Calculated properties

| Compound | System | Theory | Result |
|---|---|---|---|
| α-GaN | Fe-Sc pair (Fe_Ga–Sc_Ga), 0 charge state, S = 5/2, symmetry close to C1 | DD-PBE0 on HSE06 geometries | integrated spin density summed over all Fe sites 4.05 electrons; integrated spin density summed over all Ga sites 0.12 electrons; integrated spin density summed over all N sites 0.81 electrons; integrated spin density summed over all Sc sites 0.03 electrons |
| cubic Y2O3 | substitutional Fe impurity at the Y site (Fe_Y), S = 3/2 center of charge +2 and roughly S6 symmetry, on the Y site coordinated by 6 O at 2.28 Å on average | DFT-HSE06 | integrated spin density summed over all Fe sites 3.30 electrons; integrated spin density summed over all O sites -0.32 electrons; integrated spin density summed over all Y sites 0.03 electrons |
| β-Ga2O3 | Fe-Ge pair (Fe_Ga–Ge_Ga), charge 0, spin 2, on the Ga site with 4 O at a mean 1.84 Å and the Ga site with 6 O at a mean 2.00 Å, about C1 symmetry | PBEsol on HSE06 geometries | integrated spin density summed over all Fe sites 3.67 electrons; integrated spin density summed over all Ga sites -0.04 electrons; integrated spin density summed over all Ge sites 0.01 electrons; integrated spin density summed over all O sites 0.36 electrons |